First-principles data

crystal  case  theory  remark  result
amorphous InGaZnO4 of low density (5.24 g/cm³)  O atom (of a hydroxyl; neighbours Zn at 1.99 Å (which has 4 O), In at 2.19 Å (4 O); H at 0.968 Å; 0.97 Å from the defect) at interstitial H (charge -1; as a hydroxyl; nearest metals In at 2.6 Å, Zn at 2.6 Å, Ga at 3.0 Å, Ga at 3.0 Å and Ga at 3.1 Å)  r2SCAN ΔSCF  a learned potential made the glass; metals trap two of the electrons, and in HSE06 such forms are almost never as stable as charge +1; without the cell's charged background, about 0.2 eV higher per unit of positive charge  ΔBE(O 1s) relative to the O mean in the defect-free film 0.71 eV
α-cristobalite SiO<sub>2</sub>(101) surface with 4.9 single silanol groups/nm²  reaction O-H* + TiI4 → O-TiI3* + HI (first ligand exchange), simulation cell of area 1.63 nm²  transition-state theory on HSE06-D3(BJ)//r2SCAN+rVV10  r2SCAN+rVV10 missed its lab check on barriers  log_10 r for barrier crossing from the gas phase (r in s⁻¹ per unoccupied site, p = 1 Torr, T = 100 °C) 3.8; log_10 r for barrier crossing from the gas phase (r in s⁻¹ per unoccupied site, p = 1 Torr, T = 200 °C) 2.8; log_10 r for barrier crossing from the gas phase (r in s⁻¹ per unoccupied site, p = 1 Torr, T = 300 °C) 2.1; log_10 r for barrier crossing from the gas phase (r in s⁻¹ per unoccupied site, p = 1 Torr, T = 400 °C) 1.7; log10 surface reaction rate constant (s⁻¹, from the adsorbed state, 100 °C) 4.3; log10 surface reaction rate constant (s⁻¹, from the adsorbed state, 200 °C) 6.0
the reaction Ru(PhEt)* + O* → Ru(cyclo[C(CHCH3)CHCHCHCHCH])* + OH* on Ru(10-11)  PhEt: ethylbenzene  rev-vdW-DF2  the barrier may be too low, as DFT didn't follow the whole path  breaking C-H bond distance at the TS 1.67 Å; transition-state H–O distance for the bond being formed 1.06 Å; ν<sub>imag</sub> of the transition state (magnitude, slab frozen) 169 cm⁻¹; net Bader charge on the adsorbate in the activated complex -0.46 e; ZPE(TS) − ZPE(reactant state) -0.12 eV
otherwise H-covered Si(001)-2×1  reaction AsH2C(CH3)3(g) → AsHC(CH3)3* + H* (dissociative adsorption) at the two atoms of one dimer (bare Ge and bare Ge), 2.36 nm² cell  RPBE//r2SCAN+rVV10  not checked against measurements  adsorption energy of the reactant before it reacts (negative values mean binding) -0.29 eV; energy of reaction, from isolated reactants to product -0.95 eV